r²SCAN+rVV10 predicts that the etch step (*Ge)2(*GeCl)GeCl + HCl(g) → (*Ge)(*GeCl)GeCl2 + *GeH (HCl breaking the Ge-Ge back bond) on mono-Cl-terminated Ge(100)-(2×1) (one Cl bonded to each dimer atom) (1.28 nm² slab cell) (remark: not checked against measurements) has an adsorption energy of the reactant in the initial state, negative when bound of -0.16 eV and an energy change from the separated reactants to the product of 0.32 eV.

ωB97M-V//r²SCAN+rVV10 predicts that the etch step (*CH2)(*O)2SiF + H(g) → (*O)2SiF• + *CH3 (H• breaking the Si-C back bond, from the C side; CH2 in place of one of the site's O neighbours) on hydroxylated (101) surface of α-cristobalite SiO2 with 4.9 single silanol groups nm⁻² (1.63 nm² slab cell) (remark: not checked against measurements) has an adsorption energy of the reactant in the initial state, negative when bound of 0.05 eV.

r²SCAN+rVV10 gives the reaction Sb(CH3)3(g) → Sb(CH3)2* + CH3* (dissociative adsorption) at two neighbouring rebonded atoms at a step's foot (bare Si and bare Si) on otherwise H-covered Si(001)-(2×1) with SB steps (rebonded) (in-plane supercell area 4.73 nm²) (remark: not checked against measurements) a ΔE_ads before reaction (negative if bound) of -1.45 eV and an energy change on going from the separated reactants to the product of -3.08 eV.

rev-vdW-DF2//r²SCAN+rVV10 predicts that the reaction B2H6(g) → BH3* + BH3(g) (dissociative adsorption; one BH3 stays on the Si atom) at the two atoms of one dimer (bare Si and bare Ge) on otherwise H-passivated Si(001)-2×1 surface (in-plane supercell area 2.36 nm²) (remark: not checked against measurements) has a ΔE_ads before reaction (negative if bound) of -0.34 eV, an energy of reaction between isolated reactants and isolated products of 0.74 eV and a ΔE_rxn from the separated reactants to the separated products, at the most favourable site found of 0.31 eV.